Calculated properties

1. monoclinic Ga2Se3: r²SCAN + SOC intrinsic electrical conductivity divided by the relaxation time at 900 K 0.00032 ×10¹⁸ per Ω m s
2. HgCd3S4 (mercury cadmium sulfide) (space group #215), electrons in the conduction band: r²SCAN + SOC S at carrier concentration 1e+18 cm⁻³ and T = 600 K -324 μV/K, S at carrier concentration 1e+19 cm⁻³ and T = 600 K -148 μV/K, S at carrier concentration 1e+20 cm⁻³ and T = 600 K -48 μV/K
3. Li4RuTcO6 (lithium ruthenium technetium oxide) (space group #5): DFT (r2SCAN) c_v at 298 K 0.696 kJ/(kg K)
4. Ca3AlP3 (space group Cmce): DFT (r2SCAN) average on-site harmonic force constant for calcium 72 N/m, average on-site harmonic force constant for aluminum 183 N/m, average on-site harmonic force constant for phosphorus 116 N/m
5. HoHO (space group #216): DFT (r2SCAN) (remark: without LO-TO splitting) highest-frequency Γ mode without LO–TO splitting 1119 cm-1
6. Ho3PON4 (space group #140): DFT (r2SCAN) (remark: has imaginary modes) most negative phonon frequency -123 cm-1, phonon cut-off frequency ν_max 1057 cm-1, highest LO phonon frequency at Γ 1057 cm-1
7. Zr4BN3 (space group #221): DFT (r2SCAN) superconducting gap Δ 0.81 meV, relative spread of the superconducting gap 62 %, superconducting London penetration depth 47 nm, SC coherence length (ξ) 110 nm, Sommerfeld constant γ including the electron-phonon factor (1 + λ) 8.9 mJ/(K² mol of formula units), density of states at the Fermi level for both spins 0.29 per eV per atom
8. Ca(OH)2 (space group #15), electrons in the conduction band: HSE06 + SOC S at carrier concentration 1e+18 cm⁻³ and T = 900 K -544 μV/K, S at carrier concentration 1e+19 cm⁻³ and T = 900 K -347 μV/K, S at carrier concentration 1e+20 cm⁻³ and T = 900 K -164 μV/K
9. SmOF (space group #166), hole transport: hybrid DFT (HSE06) S at carrier concentration 1e+18 cm⁻³ and T = 300 K 712 μV/K, S at carrier concentration 1e+19 cm⁻³ and T = 300 K 514 μV/K, S at carrier concentration 1e+20 cm⁻³ and T = 300 K 315 μV/K, S at carrier concentration 1e+21 cm⁻³ and T = 300 K 121 μV/K
10. Sr3P3N7 (space group #13), hole transport: HSE06 + SOC S at carrier concentration 1e+18 cm⁻³ and T = 600 K 720 μV/K, S at carrier concentration 1e+19 cm⁻³ and T = 600 K 521 μV/K, S at carrier concentration 1e+20 cm⁻³ and T = 600 K 324 μV/K, S at carrier concentration 1e+21 cm⁻³ and T = 600 K 131 μV/K
11. MgMn2GaO6 (magnesium manganese gallium oxide) (space group #1), temp. 600 K: r²SCAN+U third-order anharmonic force in classically sampled thermal configurations as a percent of the harmonic force 21, 100 × τ_4ph⁻¹/τ_total⁻¹ for heat-carrying modes 7, coherence contribution to lattice thermal conductivity in percent 13
12. chalcopyrite AgAlTe2, hole transport: PBEsol on HSE06 bands + SOC total density-of-states effective mass at 300 K 0.52 m₀, 300 K effective density of states of the band 0.93 ×10¹⁹ per cm³, model-predicted Seebeck coefficient α at a doping level of 1e18 cm⁻³ and T = 300 K 370 μV/K, modeled maximum power factor at 300 K 11 μW/(cm K²), electronic contribution to the dielectric constant 7.60, total dielectric constant (electronic + ionic) 9.4